Calculations on Al on In's site with added H near the interface of amorphous HfO2 on amorphous In2O3 (3.0 Å into the amorphous In2O3 from interface 1) with r²SCAN (remark: one site in one model; a metastable level in HSE06; the glass itself may hold the carrier; the same calculation in HSE06 missed its lab check) yield a transition level above valence band of amorphous In2O3 (+3/+2) of 1.06 eV and a transition level above valence band of amorphous In2O3 (+2/+1) of 0.15 eV.